First-principles data

Si(100)-(2×1), with one F on each dimer atom, etch step (*Ge)(*Si)(*SiF)SiF + HF(g) → (*Ge)(*Si)SiF2 + *SiHF (HF breaking the Si-Si dimer bond; Ge in place of one of the site's Si neighbours), 1.18 nm² cell / ωB97M-V//r²SCAN+rVV10 (remark: r2SCAN+rVV10 missed its lab check on barriers) / activation barrier relative to the adsorbed state 1.69 eV / ΔE$_{TS}$ (relative to the separated reactants) 1.28 eV / reverse activation energy 3.02 eV
NiAl(110) (clean surface), reaction H2 → H* + H*, lateral cell area: 0.92 nm² / r²SCAN+rVV10 (remark: this method missed its lab check on barriers) / activation energy from the adsorbed state 0.07 eV / saddle-point energy relative to the isolated reactants -0.01 eV
bare TiN(100), etch step *NH + HF(g) → F (on 1 Ti) + *NH-H (HF splitting its H-F bond; once the site has reacted with 1 HF), 1.16 nm² cell / RPBE//r²SCAN+rVV10 (remark: not checked against measurements; a barrierless path may exist; a higher saddle may lie on the way) / activation barrier relative to the adsorbed state 0.82 eV / ΔE$_{TS}$ (relative to the separated reactants) 0.19 eV / reverse activation energy 0.48 eV
α-cristobalite SiO$_{2}$(101) with 4.9 single Si-OH groups per nm², etch step (*O)3Si(OH) + HCl(g) → (*O)2SiCl(OH) + *OH (HCl breaking the Si-O back bond), lateral cell area of 1.63 nm² / r²SCAN+rVV10 (remark: this method missed its lab check on barriers) / activation barrier relative to the adsorbed state 1.34 eV / ΔE$_{TS}$ (relative to the separated reactants) 0.91 eV / reverse activation energy 0.08 eV / E$_{a}$,overall (largest rise from any state to a later one) 1.34 eV
otherwise H-covered Ge(110), reaction Al(CH3)3(g) → Al(CH3)2* + CH3* (dissociative adsorption) at two bonded surface atoms (bare Ge and bare Ge), 1.36 nm² cell / HSE06-D3(BJ)//r²SCAN+rVV10 (remark: r2SCAN+rVV10 missed its lab check on barriers; the saddle may be that of another motion) / activation barrier relative to the adsorbed state 0.05 eV / energy of the transition state above the separated reactants -0.78 eV / reverse activation energy 1.33 eV / E$_{a}$,overall (largest energy increase from any state to a later one) 0.05 eV
AlN(10-10), with one NH2 on each top Al and one H on each top N, reaction N-H* + TiCl4 → N-TiCl3* + HCl (first ligand exchange), 0.93 nm² cell / r²SCAN+rVV10 (remark: this method missed its lab check on barriers; other bonds change too) / activation barrier relative to the adsorbed state 0.56 eV / energy of the transition state above the separated reactants -1.10 eV / reverse barrier height with respect to the products in their adsorbed state 1.13 eV / overall reaction barrier, maximum energy rise from any state to a subsequent state, including product desorption 1.65 eV
amorphous TiO$_{2}$ with 4.1×10¹⁴ OH/cm², reaction HfCp(NMe2)3 → Hf(C5H5)(NMe2)2* + NMe2* (HfCp(NMe2)3 = (cyclopentadienyl)tris(dimethylamido)hafnium), lateral cell area: 1.46 nm² / optB88-vdW//r²SCAN+rVV10 (remark: r2SCAN+rVV10 missed its lab check on barriers; a higher saddle may lie on the way; one patch of a glass that a learned potential made; the adsorbed molecule has a nearly broken bond) / activation energy from the adsorbed state 0.07 eV
(2×2)-O/Ru(0001) with 1/4 ML of O at hcp sites, reaction H2S → SH* + H* (dissociative adsorption), 1.01 nm² slab cell / r²SCAN+rVV10 (remark: this method missed its lab check on barriers) / activation barrier relative to the adsorbed state 0.44 eV / energy of the transition state above the separated reactants -0.97 eV / reverse activation energy 0.21 eV